Calculated properties

r²SCAN predicts that Zr4C2BiS [P-6m2] has a volume-specific absorption cross-section σ_abs/V of a small sphere in H₂O (400–700 nm) of 20 μm²/μm³ and a volume-specific absorption cross-section σ_abs/V of a small sphere in H₂O (700–1350 nm) of 5.0 μm²/μm³.
r²SCAN gives Hf3Se4 [P6_3/m] an elastic tensor component C11 of 105 GPa, an elastic tensor component C12 of 46.1 GPa, an elastic tensor component C13 of 47.3 GPa, an elastic tensor component C33 of 126 GPa and an elastic tensor component C44 of 55.3 GPa.
r²SCAN predicts that Bi2V3S6 [P63/mcm] has a shear modulus of 26.7 GPa, a modulus of elasticity of 69.1 GPa, a Poisson coefficient of 0.30, a calculated density of 5.47 g/cm^3, a hydrostatic bulk modulus of 55.6 GPa and an A^U of 4.6.
r²SCAN + spin-orbit coupling predicts that HfSnSe3 [Pnma] has a magnitude of the valence-band spin splitting of 0.00 meV, a spin-splitting parameter α of the valence band of 0.00 eV Å, a conduction-electron spin splitting of 0.00 meV and a coefficient α of the linear-in-k spin splitting in the conduction band of 0.00 eV Å.
r²SCAN predicts that Ca2Pt2Ag [C2/c] has an imaginary part of the interband dielectric function at 0.5 eV of 49, an imaginary part of the interband dielectric function at 0.75 eV of 34, an imaginary part of the interband dielectric function at 1 eV of 25, an imaginary part of the interband dielectric function at 1.25 eV of 16, an imaginary part of the interband dielectric function at 1.5 eV of 15 and an imaginary part of the interband dielectric function at 2 eV of 13.
r²SCAN+U gives Mg6MnCrO8 [P4/mmm] a magnetization M of 0.56 Bohr magnetons per atom.
r²SCAN+rVV10 predicts that SrAu2Te2 [P-3m1] has an atomic volume of 29.4 Å3/atom.
r²SCAN+U predicts that CeFe3(BO3)4 [R32] has a shortest B–O distance of 1.37 Å, a shortest Fe–O distance of 1.96 Å and a shortest Ce–O distance of 2.43 Å.
r²SCAN+rVV10 gives Fr2KTlCl6 [Fm-3m] a mean Bader charge on francium atoms of 0.90 e, a mean Bader charge on potassium atoms of 0.84 e, a mean Bader charge on thallium atoms of 1.42 e and a mean Bader charge on chlorine atoms of -0.68 e.
r²SCAN+U+rVV10 predicts that RbMnInCl4 [P2_1/m] has a Rb 4p PDOS per atom integrated over occupied states of 6.0, an occupied Rb 4p band center relative to the valence band maximum of -9.83 eV, a Mn 3d PDOS per atom integrated over occupied states of 5.2, an occupied Mn 3d band center relative to the valence band maximum of -3.05 eV, an In 5s PDOS per atom integrated over occupied states of 1.9 and an occupied In 5s band center relative to the valence band maximum of -2.11 eV.
r²SCAN+rVV10 gives Ag3Po2Cl2 [C2/m] an EFG tensor eigenvalue Vzz for Po of 96.7 ×10²¹ V/m², an EFG asymmetry parameter η at the Po site of 0.75, an EFG tensor eigenvalue Vzz for Cl of 5.16 ×10²¹ V/m², an EFG asymmetry parameter η at the Cl site of 0.66, a Cl quadrupolar coupling magnitude of 10.2 MHz and a highest NQR transition frequency for Cl of 5.45 MHz.
r²SCAN+rVV10 gives cubic perovskite CsAuCl3 an elastic tensor component C11 of 75.1 GPa, an elastic tensor component C12 of 32.2 GPa and an elastic tensor component C44 of 15.8 GPa.